Within r2SCAN+rVV10, a neutral S vacancy in MgHg3S4 in I-42m (S-rich) is found to have a defect formation energy of 1.82 eV.
A V_O⁰ center in hexagonal CoBa₃Sb₂O₉ in P6₃/mmc (at the O-rich extreme) was studied in r2SCAN+U, where its defect formation energy equals 3.60 eV.
Within r2SCAN, a neutral O vacancy in BaPdO2 in Cmcm (O-rich) is found to have a defect formation energy of 3.19 eV.
A V_In⁰ center in orthorhombic InCo₂Dy₂ in Cmmm (at the In-rich extreme) was studied in r2SCAN, where its defect formation energy equals 2.26 eV.
Within r2SCAN, a V_Mo⁰ center in orthorhombic Mo₄Gd₄O₁₁ in Pbam (at the Mo-rich extreme) is found to have a defect formation energy of 3.52 eV.
Within r2SCAN, a V_C⁰ center in rhombohedral TaTiC₂ in R3̄m (at the C-rich extreme) is found to have a defect formation energy of 0.73 eV.
Within r2SCAN, a V_Ru⁰ center in cubic Ru₃Ge₇ in Im3̄m (at the Ru-rich extreme) is found to have a defect formation energy of 1.60 eV.
Within r2SCAN, a neutral Ca vacancy in Ca4Rh7Sb6 in Im-3m (Ca-rich) is found to have a defect formation energy of 3.01 eV.
A neutral O vacancy in Y2Ti3O9 in Pnma (O-rich) was studied in r2SCAN, where its defect formation energy equals 5.16 eV.
Within r2SCAN, a neutral Ga vacancy in Ba3Ga3N5 in C2/c (Ga-rich) is found to have a defect formation energy of 4.06 eV.
Within r2SCAN, a V_Pt⁰ center in monoclinic Pt₂Mg₃Ba in C2/m (at the Pt-rich extreme) is found to have a defect formation energy of 1.74 eV.
Within r2SCAN, a V_Se⁰ center in tetragonal Ga₂TeSe₂ in I4₁md (at the Se-rich extreme) is found to have a defect formation energy of 2.42 eV.